Simulation summary

LaYSc2O8 (space group Cm) was studied in SevenNet-0 (machine-learned potential), where its GH equals 38.80 GPa, its Young's modulus (Voigt–Reuss–Hill average) equals 105.2 GPa, its highest zone-center phonon frequency of the computed cell equals 733.5 cm⁻¹, its enthalpy of mixing ΔH_mix from the Cm end members YScO4 and LaScO4 equals 2.818 meV per atom, its VRH Poisson's ratio equals 0.356 and its speed of sound (longitudinal, polycrystalline) equals 5.961 km/s.
SrCaCuN (space group Cmcm) was studied in PET-OMat-S (machine-learned potential), where its GH equals 26.19 GPa, its Young's modulus (Voigt–Reuss–Hill average) equals 65.42 GPa, its VRH Poisson's ratio equals 0.249, its speed of sound (longitudinal, polycrystalline) equals 4.468 km/s, its aggregate shear-wave velocity VS equals 2.583 km/s and its ΘD (elastic) equals 306.0 K.
Within SevenNet-0+D3(BJ) (machine-learned potential), Li4Ta7Nb5O32 (space group P1) is found to have a GH of 54.04 GPa, a Young's modulus (Voigt–Reuss–Hill average) of 137.3 GPa, a highest zone-center phonon frequency of the computed cell of 881.7 cm⁻¹, an enthalpy of mixing ΔH_mix from the P21/c end members LiNb3O8 and LiTa3O8 of -0.645 meV per atom, a VRH Poisson's ratio of 0.271 and a speed of sound (longitudinal, polycrystalline) of 5.036 km/s.
Within SevenNet-0 (machine-learned potential), YScAu2Ga2 (space group P-3m1) is found to have a GH of 18.51 GPa, a Young's modulus (Voigt–Reuss–Hill average) of 51.77 GPa, an elastic modulus C11 of 153.0 GPa, an elastic modulus C12 of 112.4 GPa, an elastic modulus C13 of 63.44 GPa and an elastic modulus C33 of 76.87 GPa.
ScSeS (space group P-1) was studied in SevenNet-0 (machine-learned potential), where its GH equals 19.12 GPa, its Young's modulus (Voigt–Reuss–Hill average) equals 50.07 GPa, its VRH Poisson's ratio equals 0.310, its speed of sound (longitudinal, polycrystalline) equals 4.168 km/s, its aggregate shear-wave velocity VS equals 2.189 km/s and its ΘD (elastic) equals 261.5 K.
Within SOGGA, Hg3SSe2 (space group Cmc2_1) is found to have a GH of 14.15 GPa, a Young's modulus (Voigt–Reuss–Hill average) of 39.13 GPa, a VRH Poisson's ratio of 0.383, a speed of sound (longitudinal, polycrystalline) of 3.053 km/s, an aggregate shear-wave velocity VS of 1.331 km/s and a ΘD (elastic) of 148.4 K.
Within PET-MAD-S 1.6 (machine-learned potential), YSc2CuAl3Ge2 (space group Amm2) is found to have a GH of 56.05 GPa, a Young's modulus (Voigt–Reuss–Hill average) of 139.0 GPa, a VRH Poisson's ratio of 0.240, a speed of sound (longitudinal, polycrystalline) of 5.825 km/s, an aggregate shear-wave velocity VS of 3.406 km/s and a ΘD (elastic) of 429.9 K.
Mg2ZnBN3 (space group I4/mmm) was studied in MACE-MPA-0 (machine-learned potential), where its GH equals 50.23 GPa, its Young's modulus (Voigt–Reuss–Hill average) equals 130.9 GPa, its highest zone-center phonon frequency of the computed cell equals 1741 cm⁻¹, its enthalpy of mixing ΔH_mix from the P4/mmm end members Mg3BN3 and Zn3BN3 equals 2.725 meV per atom, its VRH Poisson's ratio equals 0.303 and its speed of sound (longitudinal, polycrystalline) equals 6.974 km/s.
Within MACE-MPA-0 (machine-learned potential), TaNbNiSi2 (space group Cm) is found to have a GH of 128.7 GPa, a Young's modulus (Voigt–Reuss–Hill average) of 324.0 GPa, an enthalpy of mixing ΔH_mix from the Immm end members Nb2NiSi2 and Ta2NiSi2 of 3.873 meV per atom, a VRH Poisson's ratio of 0.259, a speed of sound (longitudinal, polycrystalline) of 6.565 km/s and an aggregate shear-wave velocity VS of 3.746 km/s.
Nb4Mn4Ru4AlGa3 (space group P-43m) was studied in MACE-MPA-0 (machine-learned potential), where its GH equals 104.3 GPa, its Young's modulus (Voigt–Reuss–Hill average) equals 268.9 GPa, its highest zone-center phonon frequency of the computed cell equals 325.6 cm⁻¹, its enthalpy of mixing ΔH_mix from the F-43m end members NbMnRuGa and NbMnRuAl equals 2.690 meV per atom, its VRH Poisson's ratio equals 0.288 and its speed of sound (longitudinal, polycrystalline) equals 6.309 km/s.
Within SevenNet-l3i5 (machine-learned potential), Fe5Co7 (space group P3m1) is found to have a GH of 106.2 GPa, a Young's modulus (Voigt–Reuss–Hill average) of 275.5 GPa, an elastic modulus C11 of 355.0 GPa, an elastic modulus C12 of 146.1 GPa, an elastic modulus C13 of 144.7 GPa and an elastic modulus C33 of 470.8 GPa.
Ga3AlB3N7 (space group R3m) was studied in SevenNet-0 (machine-learned potential), where its GH equals 67.30 GPa, its Young's modulus (Voigt–Reuss–Hill average) equals 184.8 GPa, its elastic modulus C11 equals 299.5 GPa, its elastic modulus C12 equals 238.2 GPa, its elastic modulus C13 equals 140.3 GPa and its elastic modulus C33 equals 576.3 GPa.
Ba2SrZn3O6 (space group C2) was studied in DFT-PBEsol, where its GH equals 33.71 GPa, its Young's modulus (Voigt–Reuss–Hill average) equals 90.34 GPa, its highest zone-center phonon frequency of the computed cell equals 625.2 cm⁻¹, its enthalpy of mixing ΔH_mix from the P3121 end members BaZnO2 and SrZnO2 equals 1.481 meV per atom, its VRH Poisson's ratio equals 0.340 and its speed of sound (longitudinal, polycrystalline) equals 4.946 km/s.
CdZnS2 (space group I-42d) was studied in DFT-PBEsol, where its GH equals 24.83 GPa, its Young's modulus (Voigt–Reuss–Hill average) equals 66.60 GPa, its elastic modulus C11 equals 90.63 GPa, its elastic modulus C12 equals 60.72 GPa, its elastic modulus C13 equals 59.93 GPa and its elastic modulus C33 equals 86.35 GPa.
Fe2PdNi6 (space group C2/m) was studied in MACE-MPA-0 (machine-learned potential), where its GH equals 88.04 GPa, its Young's modulus (Voigt–Reuss–Hill average) equals 229.9 GPa, its VRH Poisson's ratio equals 0.306, its speed of sound (longitudinal, polycrystalline) equals 5.920 km/s, its aggregate shear-wave velocity VS equals 3.132 km/s and its ΘD (elastic) equals 458.8 K.
Within PET-OMat-S (machine-learned potential), YHfPt4Ga2 (space group P-6m2) is found to have a GH of 50.41 GPa, a Young's modulus (Voigt–Reuss–Hill average) of 135.8 GPa, an elastic modulus C11 of 229.6 GPa, an elastic modulus C12 of 131.7 GPa, an elastic modulus C13 of 97.07 GPa and an elastic modulus C33 of 219.1 GPa.
NaAgGa2Te4 (space group I-42m) was studied in DFT-PBEsol, where its GH equals 9.00 GPa, its Young's modulus (Voigt–Reuss–Hill average) equals 24.99 GPa, its elastic modulus C11 equals 43.11 GPa, its elastic modulus C12 equals 34.28 GPa, its elastic modulus C13 equals 31.26 GPa and its elastic modulus C33 equals 58.79 GPa.
NaBC (space group P-6m2) was studied in DFT-r2SCAN, where its GH equals 116.9 GPa, its Young's modulus (Voigt–Reuss–Hill average) equals 275.8 GPa, its elastic modulus C11 equals 508.3 GPa, its elastic modulus C12 equals 71.74 GPa, its elastic modulus C13 equals 3.40 GPa and its elastic modulus C33 equals 231.8 GPa.
Ag2InGaSeTe3 (space group P1) was studied in MACE-MPA-0 (machine-learned potential), where its GH equals 13.11 GPa, its Young's modulus (Voigt–Reuss–Hill average) equals 35.23 GPa, its highest zone-center phonon frequency of the computed cell equals 196.8 cm⁻¹, its enthalpy of mixing ΔH_mix from the C2 end members Ag2Ga2SeTe3 and Ag2In2SeTe3 equals -0.546 meV per atom, its VRH Poisson's ratio equals 0.344 and its speed of sound (longitudinal, polycrystalline) equals 3.130 km/s.
Within PET-OMat-S (machine-learned potential), Nb4C5 (space group I4/m) is found to have a GH of 147.5 GPa, a Young's modulus (Voigt–Reuss–Hill average) of 365.8 GPa, an elastic modulus C11 of 443.2 GPa, an elastic modulus C12 of 99.59 GPa, an elastic modulus C13 of 121.4 GPa and an elastic modulus C33 of 554.3 GPa.
Within SevenNet-0 (machine-learned potential), Cs2PdS2 (space group Immm) is found to have a GH of 12.98 GPa, a Young's modulus (Voigt–Reuss–Hill average) of 33.87 GPa, a VRH Poisson's ratio of 0.305, a speed of sound (longitudinal, polycrystalline) of 3.113 km/s, an aggregate shear-wave velocity VS of 1.649 km/s and a ΘD (elastic) of 175.9 K.
Within PET-OMat-S+D3(BJ) (machine-learned potential), In3Al2P3Sb2 (space group R3m) is found to have a GH of 26.48 GPa, a Young's modulus (Voigt–Reuss–Hill average) of 68.93 GPa, an elastic modulus C11 of 95.04 GPa, an elastic modulus C12 of 38.73 GPa, an elastic modulus C13 of 34.96 GPa and an elastic modulus C33 of 115.3 GPa.
KRhSe2 (space group C2/m) was studied in DFT-HSE06, where its GH equals 33.46 GPa, its Young's modulus (Voigt–Reuss–Hill average) equals 84.57 GPa, its VRH Poisson's ratio equals 0.264, its speed of sound (longitudinal, polycrystalline) equals 4.385 km/s, its aggregate shear-wave velocity VS equals 2.483 km/s and its ΘD (elastic) equals 289.3 K.
Within DFT-HSE06, Cs2ZnSnTeSe3 (space group Cm) is found to have a GH of 9.40 GPa, a Young's modulus (Voigt–Reuss–Hill average) of 23.91 GPa, an enthalpy of mixing ΔH_mix from the I-42m end members Cs2ZnSnTe4 and Cs2ZnSnSe4 of 7.938 meV per atom, a VRH Poisson's ratio of 0.272, a speed of sound (longitudinal, polycrystalline) of 2.493 km/s and an aggregate shear-wave velocity VS of 1.394 km/s.
Cd4SSe2Te (space group Amm2) was studied in PET-OMAD-S (machine-learned potential), where its GH equals 14.09 GPa, its Young's modulus (Voigt–Reuss–Hill average) equals 38.60 GPa, its VRH Poisson's ratio equals 0.370, its speed of sound (longitudinal, polycrystalline) equals 3.504 km/s, its aggregate shear-wave velocity VS equals 1.593 km/s and its ΘD (elastic) equals 174.7 K.
Co2Ga3 (space group P-3m1) was studied in MACE-MPA-0 (machine-learned potential), where its GH equals 60.54 GPa, its Young's modulus (Voigt–Reuss–Hill average) equals 156.1 GPa, its elastic modulus C11 equals 195.0 GPa, its elastic modulus C12 equals 81.71 GPa, its elastic modulus C13 equals 75.29 GPa and its elastic modulus C33 equals 263.2 GPa.
AgCdGaSe3 (space group Cc) was studied in PET-OMat-S (machine-learned potential), where its GH equals 15.71 GPa, its Young's modulus (Voigt–Reuss–Hill average) equals 42.35 GPa, its highest zone-center phonon frequency of the computed cell equals 245.9 cm⁻¹, its VRH Poisson's ratio equals 0.348, its speed of sound (longitudinal, polycrystalline) equals 3.544 km/s and its aggregate shear-wave velocity VS equals 1.712 km/s.
Within DFT-PBEsol, Cd3HgSe2Te2 (space group Amm2) is found to have a GH of 13.99 GPa, a Young's modulus (Voigt–Reuss–Hill average) of 38.10 GPa and a VRH Poisson's ratio of 0.362.
Li2In4Bi2Se3S (space group C2) was studied in PET-OMAD-S (machine-learned potential), where its GH equals 11.31 GPa, its Young's modulus (Voigt–Reuss–Hill average) equals 30.46 GPa, its highest zone-center phonon frequency of the computed cell equals 366.4 cm⁻¹, its enthalpy of mixing ΔH_mix from the I-4m2 end members LiIn2BiSe2 and LiIn2BiS2 equals -0.069 meV per atom, its VRH Poisson's ratio equals 0.347 and its speed of sound (longitudinal, polycrystalline) equals 2.944 km/s.
Sc2Nb2BiAs (space group Cmcm) was studied in SevenNet-l3i5 (machine-learned potential), where its GH equals 23.84 GPa, its Young's modulus (Voigt–Reuss–Hill average) equals 65.92 GPa, its highest zone-center phonon frequency of the computed cell equals 233.4 cm⁻¹, its enthalpy of mixing ΔH_mix from the I4/mmm end members ScNbBi and ScNbAs equals 45.63 meV per atom, its VRH Poisson's ratio equals 0.383 and its speed of sound (longitudinal, polycrystalline) equals 4.119 km/s.
CsRbTe (space group P4/nmm) was studied in DFT-PBEsol, where its GH equals 4.93 GPa, its Young's modulus (Voigt–Reuss–Hill average) equals 13.03 GPa, its elastic modulus C11 equals 18.56 GPa, its elastic modulus C12 equals 9.37 GPa, its elastic modulus C13 equals 8.43 GPa and its elastic modulus C33 equals 19.65 GPa.
Within PET-OMat-S (machine-learned potential), Hf6NiSe2 (space group P-62m) is found to have a GH of 62.60 GPa, a Young's modulus (Voigt–Reuss–Hill average) of 159.9 GPa, an elastic modulus C11 of 194.3 GPa, an elastic modulus C12 of 68.73 GPa, an elastic modulus C13 of 92.76 GPa and an elastic modulus C33 of 179.5 GPa.